CdZnSSe (space group P3m1, no. 156) by DFT-r2SCAN => ΔHf -0.82 eV atom⁻¹
PtTe, 2D sheet by WC => WF 4.68 eV